Calculated properties

| Compound | Space group | Case | Method | Remark | Result |
|---|---|---|---|---|---|
| NiCu3 | P-6m2, #187 | (11-20) face, t_film = 3.7 Å | PBEsol+SOC | - | net spin moment 0.14 μ_B/atom |
| Zr4CN3 | P-3m1, #164 | (11-20) face, t_film = 8.0 Å | PET-OMat-S (machine-learned potential) | - | surface formation energy 2.16 J/m² |
| Sr7CaNi2S12 | R32, #155 | - | r²SCAN | - | ΔEf -1.76 eV per atom |
| RuP3 | P-1 | (001) surface, 3.6 Å film | HSE06 | doubtful: it includes the strain energy of another functional's geometry | surface formation energy 1.62 J/m² |
| SrGaAlSe4 | P4/nbm, #125 | (100) face, t_film = 15.3 Å | TASK | - | VBM depth below vacuum 6.49 eV |
| Cs3Tl2GaO6 | C2/m, #12 | - | GW (G₀W₀@HSE06) | - | calculated energy band gap 2.69 eV |
| ZnInGeN3 | P21, #4 | Si_Ge, 1 in every 6 substituted | r²SCAN | - | substitution energy E_sub -2.38 eV |
| scheelite ScVO4 | - | (001) face, t_film = 7.9 Å | LDA | - | electron affinity (EA) 5.67 eV |
| BaRu2O8 | C2/m, #12 | (110) face, t_film = 9.4 Å | LDA | - | WF 5.69 eV |
| Rb2TiF5 | Immm, #71 | (100) face, t_film = 10.0 Å | GGA-PBEsol | - | net spin moment 0.12 μ_B/atom |
| La3Zn2Al | P4/mmm, #123 | (110) face, t_film = 13.0 Å | HISS+SOC | - | average DOS within approximately ±0.2 eV of the Fermi level 0.600 states/eV per atom |
| Fe12Al3Ga | Imm2 | - | GGA-PBEsol | - | average bond length from Al to its 12 closest atoms 2.561 Å |